Computed values

crystal & symmetry & system & functional & remark & result \\
\hline
tetragonal Al2Cu2Co & I4/mmm & - & DFT (LDA) & - & DOS near EF (about ±0.4 eV) 0.808 states/eV per atom; degree of spin polarisation around EF -51.71 %; largest single-site spin moment (m_max) 1.362 Bohr magnetons \\
orthorhombic SnZrSe4 & Imm2 & 2D form, 2-layer slab & vdW-DF-cx & - & theoretical E_gap 0.2 eV \\
Mg2BN2Br & - & thin (010)-oriented layer, thickness ≈ 10 Å, Al substituted for the outermost B & WC & - & ionization energy 4.9 eV \\
tetragonal Ag2Au2La & I4/mmm & - & DFT (r2SCAN) & - & ΔHf -0.5 eV atom⁻¹ \\
trigonal Al4In2N5As & P3m1 & Ga atom occupying an In lattice site (site 1 of 2), 1/6 substitution & DFT (r2SCAN) & - & energy of substitution -1.3 eV \\
cubic Mn3V4GdO12 & Im-3 & - & TM & - & DOS near EF (about ±0.4 eV) 0.581 states/eV per atom; degree of spin polarisation around EF 27.75 %; largest single-site spin moment (m_max) 6.804 Bohr magnetons \\
rhombohedral InNi2La(11-20) slab & R-3m & film 4.4 angstroms in thickness & DFT-PBEsol & doubtful: the average over energy may be far from the value at the Fermi level itself, and can even change the other way & DOS near EF (about ±0.2 eV) 0.790 states/eV per atom \\
orthorhombic Al8Ir2Ti & Immm & Pb atom occupying an Al lattice site (next to 7 Al, 3 Ir and 1 Ti), dopant: Pb, 4.17% & DFT (r2SCAN) & - & lattice constant a 3.972 Å; unit-cell edge length b 7.597 Å; lattice constant c 11.41 Å; average distance from the dopant site to its 11 nearest neighbors 2.878 Å; volumetric strain based on volume per atom 2.043 % \\